DFT results

compound  space group  system  functional  density of states within about 0.2 eV of the Fermi level [states/eV per atom]  mean Fermi velocity [10⁵ m/s]  mean in-plane stress, positive in tension [GPa]
Cu₃Ge  P6̄m2, No. 187  +1.5% biaxial strain in the (0001) plane  DFT (PBE)  0.299  9.692  2.343